Crystal  Space group  Case  Theory  Remark  Result
C16H28CuN2O2  C2/c  -2.25% biaxial strain in the (100) plane, other dimensions held  PBEsol+DMFT  -  largest lasting moment of a d shell in the paramagnet 0.812 μB; largest instantaneous moment of a d shell 0.923 μB
Cd<sub>2</sub>Ni<sub>3</sub>Pt<sub>3</sub>  Pmmm  -  PBEsol+DMFT  -  largest lasting moment of a d shell in the paramagnet 0.535 μB; largest instantaneous moment of a d shell 1.031 μB; mass enhancement of the quasiparticles 2.555
V3MoN2  P3m1  -  PBEsol+DMFT  -  largest lasting moment of a d shell in the paramagnet 0.175 μB; largest instantaneous moment of a d shell 1.813 μB; mass enhancement of the quasiparticles 1.267
AsAu<sub>5</sub>V  P4/mmm  -  PBEsol+DMFT  not the ground state  largest lasting moment of a d shell in the paramagnet 3.162 μB; largest instantaneous moment of a d shell 3.366 μB